formula	space group	functional	surface energy γ [J m⁻²]
Na₄PbSe₆Si₂(010) surface	C2	r²SCAN+rVV10	0.4